First-principles data

r²SCAN gives Ca3MgCdO5 (Cm) a crystal density of 4.39 g/cc, an energy above the lowest-energy combination of other phases of 57 meV per atom and an E_coh per atom of 5.05 eV/atom. r²SCAN gives trigonal Ac₂MgSiN₄ (P3₁21, trigonal) a crystal density of 7.38 g/cc, an energy above the lowest-energy combination of other phases of -45 meV per atom and an E_coh per atom of 5.48 eV/atom. r²SCAN predicts that RuPt8 (I4/mmm) has a crystal density of 20.09 g/cc, an energy above the lowest-energy combination of other phases of -1 meV per atom, an E_coh per atom of 5.76 eV/atom and a density of states at the Fermi energy of 0.92 per eV per atom. r²SCAN+U+rVV10 predicts that Mn13(As3O6)4(OH)14 (P-1) has a crystal density of 3.35 g/cc and an energy above the lowest-energy combination of other phases of 7 meV per atom. r²SCAN predicts that orthorhombic Sc₂Hf₃ZrC₃N₃ (Pmma, orthorhombic) has a crystal density of 9.09 g/cc, an energy above the lowest-energy combination of other phases of 27 meV per atom, an E_coh per atom of 7.44 eV/atom and a density of states at the Fermi energy of 0.14 per eV per atom. r²SCAN gives tetragonal KNi₅Ge₃ (P4/mmm, tetragonal) a crystal density of 6.84 g/cc, an E_coh per atom of 4.15 eV/atom and a density of states at the Fermi energy of 0.563 per eV per atom. r²SCAN+rVV10 gives tetragonal NaZnSbSe₄ (I4̄, tetragonal) a crystal density of 4.43 g/cc, an energy above the lowest-energy combination of other phases of 102 meV per atom and an E_coh per atom of 2.91 eV/atom. r²SCAN predicts that CaF2-type nickel disilicide has a crystal density of 4.89 g/cc, an energy above the lowest-energy combination of other phases of -29 meV per atom, an E_coh per atom of 5.01 eV/atom and a density of states at the Fermi energy of 0.27 per eV per atom. When NiSi2 (Fm-3m) is measured, the density is 4.84 g/cm³ (C1 (CaF2 type)). r²SCAN gives hexagonal Hf₂WC₃ (P6₃/mmc, hexagonal) a crystal density of 13.78 g/cc, an energy above the lowest-energy combination of other phases of 11 meV per atom, an E_coh per atom of 8.06 eV/atom and a density of states at the Fermi energy of 0.02 per eV per atom. r²SCAN predicts that monoclinic BiScO₄ (P2/c, monoclinic) has a crystal density of 6.07 g/cc, an energy above the lowest-energy combination of other phases of 74 meV per atom and an E_coh per atom of 5.03 eV/atom. r²SCAN predicts that monoclinic Ba₂LaYPd₄ (P2/c, monoclinic) has a crystal density of 6.95 g/cc, an energy above the lowest-energy combination of other phases of 27 meV per atom, an E_coh per atom of 4.28 eV/atom and a density of states at the Fermi energy of 0.63 per eV per atom. r²SCAN gives trigonal PbAl₂S₃ (P3̄m1, trigonal) a crystal density of 4.31 g/cc, an E_coh per atom of 4.14 eV/atom and a density of states at the Fermi energy of 0.13 per eV per atom. r²SCAN predicts that monoclinic Zr₄O₆(OH)₄·H₂O (C2/c, monoclinic) has a crystal density of 4.55 g/cc, an energy above the lowest-energy combination of other phases of 44 meV per atom and an E_coh per atom of 5.78 eV/atom. r²SCAN gives Fe10Pd17Al3 (Cmmm) a crystal density of 9.68 g/cc, an energy above the lowest-energy combination of other phases of 29 meV per atom, an E_coh per atom of 4.55 eV/atom and a density of states at the Fermi energy of 0.51 per eV per atom. r²SCAN+rVV10 gives tetragonal MgTa₆S₃ (I4/mmm, tetragonal) a crystal density of 11.34 g/cc, an energy above the lowest-energy combination of other phases of 117 meV per atom, an E_coh per atom of 6.78 eV/atom and a density of states at the Fermi energy of 0.58 per eV per atom. r²SCAN predicts that trigonal Hf₃AlC₂ (P3̄m1, trigonal) has a crystal density of 11.01 g/cc, an energy above the lowest-energy combination of other phases of 14 meV per atom, an E_coh per atom of 7.20 eV/atom and a density of states at the Fermi energy of 0.29 per eV per atom. In the lab, Hf3AlC2 (P63/mmc) shows a density of 10.65 g/cm³ (theoretical density from lattice parameters). r²SCAN gives rhombohedral NdHoB₂N₄ (R32, rhombohedral) a crystal density of 6.92 g/cc and an energy above the lowest-energy combination of other phases of 33 meV per atom. r²SCAN+rVV10 gives rhombohedral CsSc₄SiTe₄ (R3̄m, rhombohedral) a crystal density of 5.07 g/cc, an energy above the lowest-energy combination of other phases of 36 meV per atom, an E_coh per atom of 4.54 eV/atom and a density of states at the Fermi energy of 0.30 per eV per atom. r²SCAN+rVV10 predicts that tetragonal NaLi₂SF (I4/mcm, tetragonal) has a crystal density of 2.18 g/cc, an energy above the lowest-energy combination of other phases of 118 meV per atom and an E_coh per atom of 3.67 eV/atom. r²SCAN gives trigonal MgCd₂O₃ (P3̄m1, trigonal) a crystal density of 6.96 g/cc, an energy above the lowest-energy combination of other phases of 55 meV per atom and an E_coh per atom of 3.84 eV/atom. r²SCAN predicts that trigonal YAgF₄ (P3, trigonal) has a crystal density of 5.87 g/cc, an energy above the lowest-energy combination of other phases of 7 meV per atom and an E_coh per atom of 5.11 eV/atom. r²SCAN predicts that monoclinic ErMo₁₅C₈ (Cm, monoclinic) has a crystal density of 9.25 g/cc, an energy above the lowest-energy combination of other phases of 40 meV per atom and a density of states at the Fermi energy of 0.42 per eV per atom. r²SCAN predicts that CaDyCo2Si2 (P4/nmm) has a crystal density of 5.86 g/cc, an energy above the lowest-energy combination of other phases of 46 meV per atom and a density of states at the Fermi energy of 0.48 per eV per atom. r²SCAN predicts that LiPdAl2 (Fm-3m) has a crystal density of 4.99 g/cc, an energy above the lowest-energy combination of other phases of -24 meV per atom, an E_coh per atom of 3.87 eV/atom and a density of states at the Fermi energy of 0.22 per eV per atom. r²SCAN+rVV10 gives triclinic Cd₂Be₃Se₄S (P1, triclinic) a crystal density of 4.90 g/cc, an energy above the lowest-energy combination of other phases of 49 meV per atom and an E_coh per atom of 3.68 eV/atom. r²SCAN+rVV10 gives monoclinic BiGaHf₂Ti₄O₁₆ (P2/c, monoclinic) a crystal density of 7.03 g/cc, an energy above the lowest-energy combination of other phases of 32 meV per atom and an E_coh per atom of 6.51 eV/atom. r²SCAN gives Mn2GaCr3S8 (R-3m) a crystal density of 3.77 g/cc, an energy above the lowest-energy combination of other phases of 22 meV per atom and an E_coh per atom of 4.14 eV/atom. r²SCAN gives Li3CuGaAl3Ge8N16 (P1) a crystal density of 4.97 g/cc, an energy above the lowest-energy combination of other phases of 16 meV per atom and an E_coh per atom of 4.68 eV/atom. r²SCAN gives monoclinic Sn(PO₄)F (C2/c, monoclinic) a crystal density of 4.21 g/cc, an energy above the lowest-energy combination of other phases of -6 meV per atom and an E_coh per atom of 4.99 eV/atom. r²SCAN predicts that Li6Zn6V5SbO24 (P1) has a crystal density of 3.59 g/cc, an energy above the lowest-energy combination of other phases of 27 meV per atom and an E_coh per atom of 4.89 eV/atom. r²SCAN gives CsHf2Sb2N (P4/mmm) a crystal density of 7.32 g/cc, an energy above the lowest-energy combination of other phases of 59 meV per atom, an E_coh per atom of 4.88 eV/atom and a density of states at the Fermi energy of 0.23 per eV per atom. r²SCAN gives tetragonal Ta₅W₁₇SiSb (I4mm, tetragonal) a crystal density of 17.26 g/cc, an E_coh per atom of 7.65 eV/atom and a density of states at the Fermi energy of 0.439 per eV per atom.